Simulation summary

[r²SCAN] BSe [Fmm2, orthorhombic]: threshold energy for strong absorption (10 per micrometer) = 3.688 eV, R(589 nm) = 22.00 %, index of refraction at 589 nm = 2.767, absorption index k at 589 nm = 0.000, index of refraction at 193 nm = 2.506, absorption index k at 193 nm = 2.673
[TASK] HIrS2 [Pmn2_1, orthorhombic]: threshold energy for strong absorption (10 per micrometer) = 1.524 eV, index of refraction at 193 nm = 2.124, absorption index k at 193 nm = 1.120
[LAK] low quartz (SiO2), +3.6% shear strain between [11-20] and [0001]: threshold energy for strong absorption (10 per micrometer) = 8.400 eV, R(589 nm) = 4.490 %, index of refraction at 589 nm = 1.538, absorption index k at 589 nm = 0.000, index of refraction at 193 nm = 1.662, absorption index k at 193 nm = 0.000 [experiment: unstrained SiO2 (quartz, P3121): refractive index = 1.544 (optical frequencies)]
[r²SCAN] Cs2LiRhF6 [Fm-3m, cubic], on the lattice of Rb2LiRhF6: threshold energy for strong absorption (10 per micrometer) = 5.682 eV, R(589 nm) = 7.656 %, index of refraction at 589 nm = 1.765, absorption index k at 589 nm = 0.000, index of refraction at 193 nm = 2.693, absorption index k at 193 nm = 0.304
[HSE06+D3] PoBiBr [P3m1, trigonal], +3% uniaxial strain along [11-20], other dimensions held: threshold energy for strong absorption (10 per micrometer) = 2.172 eV, R(589 nm) = 35.29 %, index of refraction at 589 nm = 3.880, absorption index k at 589 nm = 0.413, index of refraction at 193 nm = 0.618, absorption index k at 193 nm = 1.591
[GW (G0W0 from HSE06)] ordered Mg0.75Cd0.25S [P-43m, cubic]: threshold energy for strong absorption (10 per micrometer) = 5.275 eV, R(589 nm) = 11.24 %, index of refraction at 589 nm = 2.009, absorption index k at 589 nm = 0.000, index of refraction at 193 nm = 2.669, absorption index k at 193 nm = 0.759
[GGA-PBEsol] ordered Hf0.5Ti0.5GeO4 [I-4, tetragonal], -1.6% biaxial strain in the (001) plane: threshold energy for strong absorption (10 per micrometer) = 2.937 eV, R(589 nm) = 18.84 %, index of refraction at 589 nm = 2.534, absorption index k at 589 nm = 0.000, index of refraction at 193 nm = 2.298, absorption index k at 193 nm = 1.270
[sX-LDA] O [P4_2/mnm, tetragonal], at 8 GPa (remark: doubtful: the result may have an error that comes from the set-up or the analysis): threshold energy for strong absorption (10 per micrometer) = 8.993 eV, R(589 nm) = 3.447 %, index of refraction at 589 nm = 1.456, index of refraction at 193 nm = 1.548 [experiment: O2 (solid) at ambient pressure: refractive index = 1.25 (4 K)]
[TASK] akimotoite (MgSiO3), +1.5% biaxial strain in the (11-20) plane: threshold energy for strong absorption (10 per micrometer) = 9.336 eV, R(589 nm) = 5.425 %, index of refraction at 589 nm = 1.607, absorption index k at 589 nm = 0.000, index of refraction at 193 nm = 1.704, absorption index k at 193 nm = 0.000 [experiment: unstrained MgSiO3 (clinoenstatite, P21/c): refractive index = 1.66 (at 589 nm)]
[HSE] CsBrI6 [R-3m, rhombohedral]: threshold energy for strong absorption (10 per micrometer) = 2.268 eV, R(589 nm) = 28.05 %, index of refraction at 589 nm = 3.248, index of refraction at 193 nm = 2.453, absorption index k at 193 nm = 0.318
[r²SCAN] LuTiNO2 [Imma, orthorhombic]: threshold energy for strong absorption (10 per micrometer) = 1.957 eV, R(589 nm) = 30.30 %, index of refraction at 589 nm = 3.287, absorption index k at 589 nm = 0.698, index of refraction at 193 nm = 2.399, absorption index k at 193 nm = 1.276
[r²SCAN] BeHg3SeTe3 [Amm2, orthorhombic], at 1 GPa: threshold energy for strong absorption (10 per micrometer) = 1.771 eV, R(589 nm) = 37.04 %, index of refraction at 589 nm = 3.726, absorption index k at 589 nm = 1.156, index of refraction at 193 nm = 1.864, absorption index k at 193 nm = 2.054